Computed values

| crystal | symmetry | functional | width of hyperbolic range [eV] | mean interband ε2 from 800 to 2500 nm |
|---|---|---|---|---|
| CaY3Pd4 | P4/mmm | r²SCAN | 0.00 | 12 |